Crystal	Symmetry	Method	Remark	Surface energy [J/m²]
Pa$_{3}$CsO$_{2}$N$_{4}$(0001) surface	#164	r²SCAN+rVV10	may be polar	1.28